| Formula | System | Method | Remark | Energy of the substitutional Re above the most stable state of Re there [eV] | Energy of the pair of substitutional Re and a vacancy on Mo sites above the most stable state of Re there [eV] | Energy of the Re interstitial or interstitialcy above the most stable state of Re there [eV] |
|---|---|---|---|---|---|---|
| Re transport along the coincidence interface of Mo(110) with TiN(111), Ti-terminated | coincidence-site match of 14:13 surface cells, θ = 0.8°, TiN strain 0.2%, -2.7% | r²SCAN | this method missed its lab check; an idealized interface | 0.00 | 2.78 | 4.76 |